baddeleyite (ZrO2), Os_Zr defect, charge -1, spin 1/2, about C1 symmetry, nucleus: Os with 6 O at 2.01 to 2.21 Å, part of the defect and with the most spin by DD-PBE0 on HSE06 geometries (remark: transition-metal guests' couplings missed their lab check; much of the isotropic part may be the PAW potential's error; the PAW potential made test molecules' isotropic parts too large; the orbital term is left out, and may be large; the isotropic part lacks core polarization) => isotropic ¹⁸⁹Os hyperfine coupling a -261 MHz
C [No. 227], Os_C defect, charge -1, spin 1/2, about C3v symmetry, nucleus: Os with 12 C at 1.82 to 2.59 Å, part of the defect and with the most spin by DD-PBE0 on HSE06 geometries (remark: transition-metal guests' couplings missed their lab check; much of the isotropic part may be the PAW potential's error; the PAW potential made test molecules' isotropic parts too large; the orbital term is left out, and may be large; the isotropic part lacks core polarization) => isotropic ¹⁸⁹Os hyperfine coupling a 5.95 MHz